formula & symmetry & method & optical absorption per unit volume of a small spherical particle in water between 400 and 700 nm [μm²/μm³] & optical absorption per unit volume of a small spherical particle in water between 700 and 1350 nm [μm²/μm³] \\
\hline
Mo4 Ta5 Zn1 & P4/mmm & r²SCAN & 12 & 4.4 \\